DFT results

formula  symmetry  system  method  remark  result
CaPb₂Te₃(0 1 0) surface  #71  16.0 Å film  r2SCAN+rVV10  -  E_vac − E_VBM 4.67 eV
Au₆Ag₅In(0 0 1) surface  #71  12.2 Å film  hybrid DFT (HSE06)  doubtful: it includes the strain energy of another functional's geometry  γ_surf 0.94 J/m²
ordered Hg₀.₂₅Zn₀.₇₅Se(112̄0) surface  #156  10.1 Å film  DFT (r2SCAN)  -  E_vac − E_CBM 4.10 eV
Ca2TiRh4As3  P-4m2  neutral Ca interstitial, 30-atom cell, from the pure elements  hybrid DFT (HSE06)  doubtful: it includes the strain energy of another functional's geometry  defect formation enthalpy ΔH_f 3.05 eV
ScZrZn₂  #225  -  DFT (PBEsol)  -  DOS near E_F (about ±0.2 eV) 0.916 states/eV per atom; mean Fermi velocity ⟨v_F⟩ 2.541 10⁵ m/s; isotropic shear modulus μ (Hill approximation) 45.90 GPa; isotropic Young's modulus in the Voigt–Reuss–Hill (VRH) scheme 119.4 GPa; elastic tensor component C11 128.2 GPa; elastic tensor component C12 85.43 GPa
Tl₂CdGeSe₄  #121  neutral antisite Ge on the Se sublattice (Ge(Se)), 32-atom cell, from the pure elements  DFT (LDA)  doubtful: it includes the strain energy of another functional's geometry  defect formation enthalpy ΔH_f 2.44 eV
Ni2CuAl  I4/mmm  -  r2SCAN+rVV10  -  DOS near E_F (about ±0.2 eV) 0.306 states/eV per atom; mean Fermi velocity ⟨v_F⟩ 7.067 10⁵ m/s
NiCu₂Al(112̄0) surface  #160  7.9 Å film  hybrid DFT (HSE06)  doubtful: it includes the strain energy of another functional's geometry  γ_surf 1.51 J/m²
WRuGe2  Fm-3m  -  PET-MAD-S 1.6 (machine-learned potential)  without LO-TO splitting  highest phonon wavenumber at q = 0 (without LO–TO splitting) 208 cm-1
AgIn₅Sb(1 0 0) surface  #107  8.2 Å film  hybrid DFT (HSE06)  doubtful: it includes the strain energy of another functional's geometry  γ_surf 0.37 J/m²
Ti₂TlInSn₂  #6  -  DFT (r2SCAN)  doubtful: the cell and its end members may not have kept one structure  enthalpy of mixing ΔH_mix from the Cmcm end members TiInSn and TiTlSn 49.19 meV atom⁻¹
PbSn₂HgSe₄  #10  -  DFT (PBEsol)  -  calculated band gap 0.00 eV